- Au2Ag2Ga (C2/c, No. 15): DFT (r2SCAN) shortest distance from Au to another atom 2.664 Å